At the r2SCAN+rVV10 level, orthorhombic InSnF3 in #63 shows an electrons per atom (filled shells, In 5s) of 1.7, a band centre from the valence band top (filled shells, In 5s) of -1.47 eV, an electrons per atom (filled shells, In 5p) of 0.6, a band centre from the valence band top (filled shells, In 5p) of -3.83 eV, an electrons per atom (filled shells, Sn 5s) of 1.5 and a band centre from the valence band top (filled shells, Sn 5s) of -4.43 eV.